| Formula | Symmetry | Theory | N(E) within ~0.2 eV of EF [states/eV per atom] | Mean Fermi speed [10⁵ m/s] |
|---|---|---|---|---|
| Cu₃Ni | R-3m | DFT-r2SCAN | 0.508 | 5.591 |